DFT results

Compound, Space group, System, Functional, Remark, Surface energy per unit area [J/m2]
Ca2Cu3Ge (10-10), P63/mmc, 4.6 Å thick film, r2SCAN, -, 0.85
Hf2NbAl (010), Cmcm, 9.9 Å thick film, HSE06, doubtful: it includes the strain energy of another functional's geometry, 2.24
Sc4C2F (11-20), R-3m, 6.6 Å thick film, r2SCAN, -, 1.75
Ir5Pt (010), Cmmm, 17.3 Å thick film, HSEsol, doubtful: it includes the strain energy of another functional's geometry, 3.94
Fe4Pt5 (110), I4/mmm, 17.0 Å thick film, MEAM (force field), -, 2.49
BaCdBiF (100), P4/nmm, 4.6 Å thick film, PBEsol, -, 0.47
Ca4FeO5 (100), I4/m, 3.7 Å thick film, MACE-MPA-0 (machine-learned potential), -, 0.90
Ag2SeO4, Fddd, "(001) surface, 15.7 Å film", rMS-RPBEl, doubtful: it includes the strain energy of another functional's geometry, 0.15
BaRhB (100), P4/nmm, 9.7 Å thick film, r2SCAN, -, 1.00
CaPd2Sn (001), Pmmn, 10.6 Å thick film, r2SCAN, -, 0.62
Rh2ZnGe, P4/mmm, "(110) surface, 4.2 Å film", HSEsol, doubtful: it includes the strain energy of another functional's geometry, 1.74
Y2Pt (001), Pnma, 13.1 Å thick film, HSE06, doubtful: it includes the strain energy of another functional's geometry, 1.01
CaYPd4Al2 (11-20), P-6m2, 6.5 Å thick film, SevenNet-0 (machine-learned potential), -, 1.02
LaO2, P-1, "(010) surface, 12.7 Å film", vdW-DF2, doubtful: it includes the strain energy of another functional's geometry, 0.84
Ti2Pt (100), I4/mmm, 9.4 Å thick film, r2SCAN+SOC, -, 2.40
Cd3Zn2SeTe4, Imm2, "(010) surface, 6.6 Å film", PBEsol, -, 0.33
Ir3Cu2 (10-11), R-3m, 9.2 Å thick film, PBEsol, -, 2.77
CsPdBr3, C2/m, "(010) surface, 21.4 Å film", HSE12+SOC, doubtful: it includes the strain energy of another functional's geometry, 0.04
La2Pd6Al (0001), R-3m, 5.8 Å thick film, PBEsol, -, 1.08
Nb3W3Mo2 (010), Immm, 9.0 Å thick film, optB88-vdW, doubtful: it includes the strain energy of another functional's geometry, 2.97
Rb3As2 (110), C2/c, 12.6 Å thick film, MACE-MPA-0 (machine-learned potential), -, 0.18
Sc5Co4Ga (110), P4/mmm, 8.8 Å thick film, PBEsol, -, 1.76
δ-Pd2Al3 (11-20), -, 6.3 Å thick film, optPBE-vdW, -, 1.38
RhCoNiAl3, P3m1, "(11-20) surface, 6.1 Å film", optB88-vdW, doubtful: it includes the strain energy of another functional's geometry, 1.83
Ba2CrO3F (100), P4/nmm, 5.9 Å thick film, r2SCAN+rVV10, doubtful: it includes the strain energy of another functional's geometry, 1.14
Ra2Sn (110), Fm-3m, 9.0 Å thick film, PBEsol, -, 0.42
Mg3ZnAl (110), C2/m, 8.4 Å thick film, HISS, doubtful: it includes the strain energy of another functional's geometry, 0.75
MgRh4Ge6 (001), I-42m, 4.5 Å thick film, r2SCAN+SOC, doubtful: it includes the strain energy of another functional's geometry, 1.36
TiPtPdAu (100), I-4m2, 3.9 Å thick film, PBEsol, -, 2.05
Ca2AlBiO6 (010), P21/c, 11.1 Å thick film, TM, doubtful: it includes the strain energy of another functional's geometry, 1.48
Ru5Pt4 (110), I4/mmm, 11.5 Å thick film, PET-OMAD-S (machine-learned potential), -, 2.29
Zr4RhGe (100), I422, 13.1 Å thick film, HSE06, doubtful: it includes the strain energy of another functional's geometry, 2.06